{"formula": "CaH4ZnO4", "case": "two-dimensional (2D) nanosheet, -1% biaxial strain in its plane", "xc": "HSE06@PBE", "computed smallest direct gap [eV]": 4.733}